Within PBE0, SnCdNaKS4 in I-4 (I-4 order with 33% unlike pairs) (remark: doubtful: it includes the strain energy of another functional's geometry) is found to have an energy relative to the I-4 order with 100% unlike pairs of 123.1 meV/atom.